Computed values

When Pd on Hf's site in HfZrO4 in P21 (an ordered alloy) is calculated with DFT-r2SCAN (remark: this charge state isn't settled), the distance from the Pd atom to its nearest neighbour, O (charge +2) is 1.94 Å, the displacement of the Pd atom from the lattice site (charge +2) is 0.50 Å, the distance from the Pd atom to its nearest neighbour, O (charge -2) is 2.02 Å and the displacement of the Pd atom from the lattice site (charge -2) is 0.30 Å.
When tungsten-site palladium (PdW) in WO3 in P2_1/c is calculated with DD-RSH-CAM, the distance from the Pd atom to its nearest neighbour, O (charge +1) is 1.86 Å, the displacement of the Pd atom from the lattice site (charge +1) is 0.44 Å, the distance from the Pd atom to its nearest neighbour, O (charge -1) is 1.89 Å, the displacement of the Pd atom from the lattice site (charge -1) is 0.29 Å, the distance from the Pd atom to its nearest neighbour, O (charge -2) is 1.90 Å and the displacement of the Pd atom from the lattice site (charge -2) is 0.17 Å.